Calculations on a C atom (in C5H5F3O2; bonded to 3 H and C) of reacted trifluoroacetylacetone (enol) (turned into C6H8F3O2 (with CH3 from the slab, on Si)) on (101)-oriented α-cristobalite SiO₂ with surface concentrations of 2.4 × 10¹⁴ OSi(CH3)3/cm² and 2.4 × 10¹⁴ OH/cm² (coverage 0.61 per nm²) with PBEsol ΔSCF on r2SCAN+rVV10 geometries (remark: not checked against measurements; one of several forms of this termination; other products may be lower) yield a core-level C 1s binding-energy shift (relative to C bonded to 3 H and C in gaseous Htfac) of -1.58 eV. With HSE06 ΔSCF on r2SCAN+rVV10 geometries, we obtain for a C atom (bonded to 3 H and Si; one of 6 alike) of intact adsorbed SiMe3(NHSiMe3) on a-HfO₂ (6.7 F/nm²) (coverage 0.84 per nm²) (remark: not checked against measurements; one small patch, and a learned potential made the glass; the surface is metastable, as it has a lower form) a core-level C 1s binding-energy shift (relative to C bonded to 3 H and Si in gaseous SiMe3(NHSiMe3)) of 0.27 eV.